## dissociation of adsorbed CH3CH into adsorbed CH3C and H on Ir(100)
r2SCAN+rVV10//rev-vdW-DF2 results
remark: not checked against measurements
ΔE_r (each adsorbed species calculated separately): -0.95 eV

## cubic nickel monoaluminide (Pm-3m), vacancy-assisted Ir migration, replacing nickel, with a nickel-site vacancy as its partner
r2SCAN results
remark: not checked against measurements; activation energies built on it missed their lab check
activation energy for migration in three dimensions: 3.55 eV
highest saddle-point energy for solute jumps, relative to the most stable solute–vacancy pair: 3.55 eV

## zinc oxide, complex of Cu on the Zn site and S on the O site, charge +2, spin 1/2, about C1 symmetry, nucleus: Zn with 4 O at 1.91 to 2.03 Å and 1 Cu at 2.59 Å, 2.59 Å from the atom with the most spin
DD-PBE0 on HSE06 geometries results
remark: the isotropic part lacks core polarization
⁶⁷Zn Fermi contact parameter a: -7.13 MHz
b(⁶⁷Zn) (hyperfine convention A∥ = a + 2b): 0.84 MHz

## a-InZnO (In:Zn = 2:1), O atom (bonded to 2 In and 1 Zn at 1.88 to 2.13 Å), pristine structure from quench run 6
r2SCAN results
remark: such values missed their lab check; a learned potential made the glass
C_Q(¹⁷O): 5.71 MHz
quadrupolar asymmetry: 0.60

## the aqueous cleavage of the Si-C bond of Si(OH)2-CH2 in the ring Si(OH)2CH2(SiH2CH2) (a cluster model of SiC or SiCO) by HF, 3 further explicit waters, etchant at 1 mol/L, associative path
ωB97M-V/SMD//B3LYP-D4 results
remark: this method missed its lab check
ΔG‡(25 °C, largest rise from reactants or any earlier minimum): 95.9 kJ mol⁻¹
log10 of the reaction rate per bond in 1/s from the Eyring equation at 25 °C with 1 M etchant: -4.0
decimal logarithm of the second-order Eyring rate coefficient per bond in dm³ mol⁻¹ s⁻¹ at 25 °C and infinite dilution: -4.0

## solute SnF3-OSn(OH)3 in liquid H2O, prior to attack on the bond marked by the dash
B3LYP-D4/C-PCM results
Sn(central)–O(leaving) bond length: 1.921 angstrom

## gas-phase dissociative electron attachment e⁻ + Ti(NH2)3(NMe2) → Ti(NH2)2(NMe2) + NH2⁻
CCSD(T)//ωB97X-D3(BJ) results
remark: not checked against measurements
thermochemical threshold at 0 K: 3.14 eV

## a-Ti30Si45N25, structure obtained by quenching the liquid
LDA on PBEsol geometries results
remark: a learned potential made the glass
total DOS per atom at the Fermi energy: 0.46 states/(eV atom)

## SiH3 adsorbed on the Br-precovered (6.5 nm⁻²), Si-terminated (112) surface of tetragonal MoSi2, surface cell area 1.24 nm²
rev-vdW-DF2 results
remark: this method missed its lab check on clean surfaces; the surface itself rearranges; the layer rearranges into a higher form than its reference, and a lower one may exist; the layer has a lower arrangement that the search missed
ΔE_form (ref. SiH4(g) and H2(g)): -0.06 eV
adsorption energy relative to that on the clean surface (positive = destabilized): 0.72 eV

## an O vacancy in amorphous InGaZnO4 (cooled at 270 K/ps), 168-atom sample no. 2
HSE06 (relaxed in HSE06) + transition-state theory with r2SCAN prefactors results
remark: a learned potential made the glass; not checked against measurements; corrected for the glass's own relaxation
log10 of the pre-exponential factor of the diffusion coefficient in cm²/s, q = +2, from 100 to 400 °C: 1.2

## single F atom inserted into amorphous Ir45Ta55, one structural model, energetically preferred site, distances to Ta: 2.13, 2.22, 2.22 Å
r2SCAN results
remark: a most stable site has a host atom moved to another place, and a lower one may have been missed; a learned potential made the glass
q_Bader(F): -0.82 e
partial atomic volume Ω_F (rough estimate): 11.4 Å3
maximum atomic displacement in the host (occurring for Ir): 2.10 angstrom

## a-GaZnO (Ga:Zn = 1:2), O atom (bonded to 1 Ga and 3 Zn at 1.81 to 2.21 Å), pristine structure from quench run 4
HSE06 on r2SCAN geometries results
remark: such values missed their lab check; a learned potential made the glass
C_Q(¹⁷O): -3.47 MHz

## oxygen vacancy near the SiO2/Si(001) interface, 1.3 Å into the amorphous SiO2 from interface 1, total charge 0, reaction: Si-Si + HF → Si-F + H-Si
HSE06 results
remark: one path at one site in one model; not checked against measurements
initial-state energy relative to the isolated neutral site and gas-phase HF: 0.17 eV
energy of the transition state with respect to the neutral site plus free HF: 1.70 eV
E_FS − E(site⁰) − E(HF, gas): -1.27 eV

## gaseous Ge(hmds)2, name: bis(bis(trimethylsilyl)amido)germanium
r2SCAN-D4//ωB97X-D3(BJ) results
remark: not checked against measurements
ionization energy without geometry relaxation: 7.28 eV
adiabatic ionization energy: 6.87 eV
vertical electron affinity EA_v: 0.32 eV
electron affinity (adiabatic): 0.96 eV
anion vertical detachment energy: 1.41 eV

## reaction Ru(EtCp)2* → Ru(EtCp)* + (EtCp)* on Al/Ru-terminated RuAl(110)
optB88-vdW//rev-vdW-DF2 results
remark: this method puts whole depositions too far uphill
ΔE_r (each adsorbed species calculated separately): -1.70 eV

## bare Al(111) surface, C atom (in CO; bonded to O, and to Al of the surface) of the adsorbed product of the step CCTBA → CO* + C11H10Co2O5* (CCTBA dissociates at its Co-C bond), surface concentration Γ = 0.91 nm⁻²
r2SCAN on r2SCAN+rVV10 geometries results
remark: the product may have lower forms
Q_Bader of C (ground state): 0.63 e
Bader charge on core-ionised C, counting the hole's positive charge: -0.04 e
Bader electron gain ΔN of the adsorbate in response to core ionization (overestimates the transferred charge): 1.11

## Sn replacing Al at the coincident-site interface formed by Al-terminated θ-CuAl2(001) and TiN(001), 1 solute per 0.72 nm², 1:4 surface unit cell match, twist angle 0°, TiN strain 0.3% and 0.3%
RPBE results
remark: the same calculation in r2SCAN missed its lab check; an idealized interface, with no sites tried inside the TiN
solute-induced change in the work of separation per solute atom in the Rice-Wang model, solute on the CuAl2 side after fracture (negative = embrittling): -0.97 eV

## bulk solid phase of SnF4 (I4/mmm), etch reaction SnF4(s) + 2 CO(g) → SnF4(CO)2(g)
ωB97M-V//r2SCAN+rVV10 results
remark: only r2SCAN+rVV10 has a lab check's verdict
ΔE_rxn per atom removed (overall reaction): 1.50 eV

## F⁻-induced Ge-Ge bond breaking in GeH2(GeH3)-GeH3 (a germanium cluster model) in water, adduct-free direct pathway, 1 M etchant, 6 added explicit waters
B3LYP-D4/C-PCM results
remark: this method missed its lab check; ωB97M-V's barriers for Ge and SiGe are far above those from measured etch rates
Gibbs free energy rise ΔG (25 °C, between the two barrier-defining points of ωB97M-V): 154.7 kJ mol⁻¹

## sphalerite (zinc sulfide), migration of the Cu(Zn)–V(Zn) pair, path: the lowest for long-range travel, charge -2
r2SCAN results
remark: not checked against measurements
migration barrier: 1.29 eV
migration volume (positive if pressure raises the barrier): -3.2 Å3
strain derivative of the migration barrier for biaxial strain in the (001) plane (tensile positive), minimum over orientations: -8 meV/%
highest slope of migration energy vs. tensile biaxial strain in the (001) plane among hop orientations: 53 meV/%
lower limit over orientations of the slope of hopping barrier versus tensile strain, uniaxial loading along [110]: -20 meV/%
highest change in migration barrier per unit tensile strain over all orientations, uniaxial stress along [110]: 33 meV/%

## α-cristobalite SiO2(101) surface with a single-silanol density of 4.9 nm⁻², reaction O-Co(iPr-amd)* + NH3 → O-Co(NH2)* + HiPr-amd (co-reactant's ligand exchange; following O-H* + Co(iPr-amd)2 → O-Co(iPr-amd)* + HiPr-amd; the grafted Co is bonded to one O and one OH of the surface; iPr-amd = N,N'-diisopropylacetamidinato), 1.63 nm² surface cell
rev-vdW-DF2//r2SCAN+rVV10 results
remark: not checked against measurements; the reference surface isn't in its lowest form; the reference surface relaxed to a lower form
adsorption energy prior to reaction, negative for binding: -0.98 eV
reaction energy ΔE, separated reactants → separated products: 0.90 eV
best-site reaction energy including product desorption, from separated reactants to separated products (best of the sites found): 0.71 eV
product-complex energy relative to the separated reactants (products adsorbed, not yet desorbed): -0.56 eV
ΔE_des of the gaseous product: 1.46 eV

## polar orthorhombic (Pca21) HfO2 with La on 6.25% of the cation sites and compensating vacancies on 1.56% of the O sites, (001) film at -2% biaxial strain, one quasi-random Hf30La2O63 cell, lowest unconstrained path found for polarization reversal in 32 formula units
r2SCAN results
remark: not checked against measurements
polarization reversal barrier: 30.2 meV per formula unit

## gas-phase Rh(CH3)F5 + Al(CH3)3 ligand-exchange product complex before dissociation into Rh(CH3)2F4 and Al(CH3)2F, quartet state
PW6B95-D3(BJ)//ωB97X-D3(BJ) results
remark: not checked against measurements; a species has a lower, rearranged form; a species is a high-lying quartet, not what would really form
enthalpy at 298 K with respect to the infinitely separated reactants: -576.6 kJ mol⁻¹

## Si vacancy with added 2 H near the interface of SiO2 on the polar faces of 4H-SiC, at a depth of 0.7 Å in 4H-SiC, measured from interface 1 between its Si face (0001) and SiO2
HSE06 results
remark: one site in one model; the passivant doesn't stay bonded at the defect; the defect moves or rebonds away from this site; its depth differs with its charge; this method missed its lab check
C-13 A_iso for the atom with the most unpaired spin in the +3 charge state: 96.0 MHz